DFT results

Within r2SCAN, Dy3FeGaSe7 (P6_3, #173) is found to have a mean field temperature without 4f moments of 227 K and a Curie Weiss temperature without 4f moments of -235 K.